DFT results

When polar orthorhombic HfO$_2$ (space group Pca2_1) with 12.5% of the cations replaced by Y and 12.5% by Nb (fully relaxed Hf$_{24}$Y$_4$Nb$_4$O$_{64}$ supercell, one special quasi-random structure) is calculated with HSE (remark: not checked against measurements), the mean electronic dielectric constant is 4.52.
When HfO$_2$ in the tetragonal P42/nmc structure with Mg replacing 3.12% of the cations, charge-balanced by vacancies on 1.56% of the O sites (in-plane lattice fixed to the polar phase's (111) plane at +3% biaxial strain, most stable orientation of this phase, one Hf$_{31}$MgO$_{63}$ special quasirandom structure) is calculated with r2SCAN+rVV10 (remark: not checked against measurements; the tetragonal cell is distorted, and is tetragonal only on average), the mean electronic dielectric constant is 4.59.
When polar o-Hf$_{0.5}$Zr$_{0.5}$O$_2$ with 12.5% of the cations replaced by La and 3.12% of the O sites left vacant as compensation (fully relaxed Hf$_{14}$Zr$_{14}$La$_4$O$_{62}$ supercell, one special quasi-random structure) is calculated with HSE (remark: not checked against measurements; the polar phase is strongly distorted), the mean electronic dielectric constant is 4.46.
We ran r2SCAN+rVV10 on polar orthorhombic (Pca21) HfO$_2$ with Sc on 3.12% of the cation sites and F on 1.56% of the anion sites (fully relaxed Hf$_{31}$ScO$_{63}$F supercell, one special quasi-random structure) (remark: not checked against measurements) and found that its mean electronic dielectric constant is 4.70.
We ran r2SCAN+rVV10 on P21/c ZrO$_2$ with 3.12% of the cations replaced by Sc and 3.12% by Ta (fully relaxed Zr$_{30}$ScTaO$_{64}$ supercell, one special quasi-random structure) (remark: not checked against measurements) and found that its mean electronic dielectric constant is 4.91.
We ran r²SCAN on P42/nmc tetragonal Hf$_{0.5}$Zr$_{0.5}$O$_2$ containing 12.5% yttrium and 12.5% niobium on the metal sites (fully relaxed Hf$_{12}$Zr$_{12}$Y$_4$Nb$_4$O$_{64}$ supercell, one special quasi-random structure) (remark: not checked against measurements) and found that its mean electronic dielectric constant is 4.92.
We ran r2SCAN+rVV10 on monoclinic ZrO$_2$ (P21/c) (at the equilibrium lattice parameters) (remark: not checked against measurements) and found that its mean electronic dielectric constant is 4.89.
When polar o-ZrO$_2$ with 3.12% of the cations replaced by Sr and 1.56% of the O sites left vacant as compensation (fully relaxed Zr$_{31}$SrO$_{63}$ supercell, one special quasi-random structure) is calculated with GGA-PBEsol (remark: not checked against measurements), the mean electronic dielectric constant is 5.44.
When Hf$_{0.5}$Zr$_{0.5}$O$_2$ in the tetragonal P42/nmc structure with La replacing 12.5% of the cations, charge-balanced by vacancies on 3.12% of the O sites (in-plane lattice fixed to the polar phase's (111) plane at +2% biaxial strain, most stable orientation of this phase, one Hf$_{14}$Zr$_{14}$La$_4$O$_{62}$ special quasirandom structure) is calculated with r2SCAN+rVV10 (remark: not checked against measurements; the tetragonal cell is distorted, and is tetragonal only on average), the mean electronic dielectric constant is 4.80.
When Hf$_{0.5}$Zr$_{0.5}$O$_2$ (T phase, P42/nmc symmetry) (in-plane lattice fixed to the polar phase's (001) plane at -2% biaxial strain, most stable orientation of this phase, one Hf$_{16}$Zr$_{16}$O$_{64}$ special quasirandom structure) is calculated with DFT-LDA (remark: not checked against measurements), the mean electronic dielectric constant is 5.41.
We ran HSE on tin-doped Hf$_{0.5}$Zr$_{0.5}$O$_2$, monoclinic P21/c polymorph, 18.8% cation-site doping (fully relaxed Hf$_{13}$Zr$_{13}$Sn$_6$O$_{64}$ supercell, one special quasi-random structure) (remark: not checked against measurements) and found that its mean electronic dielectric constant is 4.34.
We ran HSE on germanium-doped tetragonal ZrO$_2$ (P42/nmc) with 3.12% of cation sites taken by Ge and 3.12% of O sites empty without charge compensation (fully relaxed Zr$_{31}$GeO$_{62}$ supercell, one special quasi-random structure) (remark: not checked against measurements) and found that its mean electronic dielectric constant is 5.06.